Calculated properties

Within r2SCAN ΔSCF on HSE06 geometries, an O atom (bonded to 2 Si at 1.62 to 1.64 Å with an angle of 132°; 3.1 Å from the defect's centre; 2.9 Å into the amorphous SiO2 from the interface) at an O vacancy (charge 0; 0.2 Å into the Si0.75Ge0.25 from the interface) in a stack of SiO2 on (001)-oriented Si0.75Ge0.25 strained to match the silicon lattice (remark: atoms' shifts narrowly missed their lab check; one small model of the interface; the alloy is an ordered stand-in) is found to have an O 1s BE shift (reference: mean peak position inside the amorphous SiO2, defect absent) of -0.17 eV.
Within r2SCAN on HSE06 geometries, the (V_O–Al_Hf) defect complex in m-hafnium dioxide (0 charge state, spin-1/2, at the O site with 3 Hf neighbors at an average distance of 2.08 Å, near-C1 symmetry) is found to have a spin population summed over all Al atoms of 0.06 electrons, a spin population summed over all Hf atoms of 0.59 electrons and a spin population summed over all O atoms of 0.35 electrons.